DFT results

bare Mo(110), reaction Mo(PhEt)2 → Mo(PhEt)* + PhEt* (Mo(PhEt)2 = bis(ethylbenzene)molybdenum) at a full inhibitor layer of pyridine (bound by pyridine → C5H4N* + ½ H2; 4.6 per nm²), 1.54 nm² cell by optB88-vdW//r2SCAN+rVV10 (remark: not checked against measurements; a structure isn't fully relaxed; a surface atom is drawn up, over an unknown barrier; from a constrained structure, not a true saddle) -> transition-state energy (relative to the separated reactants) 5.94 eV, activation barrier (from the adsorbed state) 6.92 eV, shift of the transition-state energy by the inhibitor (inhibited less uninhibited surface, each at its best site) 8.87 eV
a-SiO2 (4.1 OH/nm²), reaction O-H* + HfCp2Me2 → O-Hf(C5H5)2Me* + CH4 (HfCp2Me2 = bis(cyclopentadienyl)dimethylhafnium) at a full inhibitor layer of acetic acid (bound by AcOH + OH* → C2H3O2* + H2O; 3.4 per nm²), less one molecule per cell,, lateral cell area: 1.45 nm² by rev-vdW-DF2//r2SCAN+rVV10 (remark: not checked against measurements; one patch of a glass that a learned potential made; the slab has a lower form) -> transition-state energy (relative to the separated reactants) -0.02 eV, activation barrier (from the adsorbed state) 0.68 eV, shift of the transition-state energy by the inhibitor (inhibited less uninhibited surface, each at its best site) 0.70 eV, reaction energy (from the separated reactants to the adsorbed products) -1.89 eV, reaction energy (from the separated reactants to the separated products) -2.20 eV
hydroxylated monoclinic ZrO2(-111), with 4.5 bridging OH per nm², reaction O-H* + Ru(tmm)(CO)3 → O-Ru(CO)3(tmm·H)* (Ru(tmm)(CO)3 = tricarbonyl(trimethylenemethane)ruthenium) at a full inhibitor layer of trimethoxy(propyl)silane (bound by Si(nPr)(OMe)3 + H* → SiC5H13O2* + CH4O; 2.3 per nm²), 1.33 nm² cell by r2SCAN+rVV10 (remark: not checked against measurements; from a constrained structure, not a true saddle) -> transition-state energy (relative to the separated reactants) 3.12 eV, activation barrier (from the adsorbed state) 3.64 eV, shift of the transition-state energy by the inhibitor (inhibited less uninhibited surface, each at its best site) 2.90 eV
clean (110) facet of W, reaction MoCl5 → MoCl4* + Cl* at a full inhibitor layer of 1,2-ethanedithiol (bound by ethanedithiol → C2H4* + 2 S* + H2; 2.0 per nm²), less one molecule per cell,, lateral cell area: 1.48 nm² by rev-vdW-DF2//r2SCAN+rVV10 (remark: not checked against measurements; the inhibitors move aside, over an unknown barrier) -> transition-state energy (relative to the separated reactants) -4.74 eV, activation barrier (from the adsorbed state) 0.33 eV, shift of the transition-state energy by the inhibitor (inhibited less uninhibited surface, each at its best site) 1.39 eV, reaction energy (from the separated reactants to the adsorbed products) -5.81 eV
amorphous Si3N4 film surface with NH2 and NH site densities of 4.3 and 4.3 nm⁻², respectively, reaction [C6H4N3]* + Ru(EtCp)2 → EtCp* + [C6H4N3]Ru(EtCp) (Ru(EtCp)2 = bis(ethylcyclopentadienyl)ruthenium) at a full inhibitor layer of benzotriazole (bound by benzotriazole + NH2* → C6H4N3* + NH3; 3.4 per nm²), less one molecule per cell,, lateral cell area: 1.16 nm² by r2SCAN+rVV10 (remark: not checked against measurements; from a constrained structure, not a true saddle; its edge-sharing tetrahedra may be unusually reactive; one patch of a glass that a learned potential made; the slab has a lower form) -> transition-state energy (relative to the separated reactants) 4.39 eV, activation barrier (from the adsorbed state) 5.49 eV
amorphous Al2O3 with 7.2 OH per nm², reaction [C2F3O2]* + MoO2Cl2 → Cl* + [C2F3O2]MoO2Cl* at a full inhibitor layer of CF3COOH (bound by CF3COOH + OH* → C2O2F3* + H2O; 3.6 per nm²), less one molecule per cell,, 1.11 nm² cell by r2SCAN+rVV10 (remark: not checked against measurements; one patch of a glass that a learned potential made; the slab has a lower form) -> transition-state energy (relative to the separated reactants) 0.46 eV, activation barrier (from the adsorbed state) 1.66 eV
clean (0001) facet of Ru, reaction Hf(NMe2)4 → Hf(NMe2)3* + NMe2* (Hf(NMe2)4 = tetrakis(dimethylamido)hafnium) at a full inhibitor layer of 1-hexyne (bound by BuCCH → C6H9* + ½ H2; 6.3 per nm²), less one molecule per cell,, lateral cell area: 1.57 nm² by optB88-vdW//r2SCAN+rVV10 (remark: not checked against measurements; from a constrained structure, not a true saddle) -> transition-state energy (relative to the separated reactants) 5.10 eV, activation barrier (from the adsorbed state) 5.89 eV, shift of the transition-state energy by the inhibitor (inhibited less uninhibited surface, each at its best site) 7.66 eV
organosilicate glass (SiCOH) with CH3/Si = 1/3 (Si30C10O55H30 model), reaction Si-CH3 + NH3 → Si-NH2 + CH4 of one molecule with one Si-CH3 bond, attack on Si bonded to 3 O and 1 C, cleaving one typical 1.83 Å bond to C that carries 3 H and 1 Si, at 109°, 111° and 112° to that bond by rev-vdW-DF2 on r2SCAN+rVV10 geometries (remark: barely checked against measurements; the glass is a bond-switching model; probably about 0.2 eV too low, to judge by coupled cluster on molecules) -> transition-state energy (relative to the free gas and the empty glass) 2.11 eV, activation barrier (from the molecule's lowest state beside the bond) 2.48 eV